Computed values

Crystal & Functional & Remark & W$_{ad}$ (unrelaxed) [J/m^2] & out-of-plane spacing between the 2D layer and the electrode [angstrom] & Work function Φ of the contact [eV] & Sheet-induced vacuum level shift [eV] \\
\hline
monolayer TiS3 on Rh(111) & r²SCAN+rVV10 & the sheet didn't stay whole & 2.85 & 2.16 & 5.26 & -0.289 \\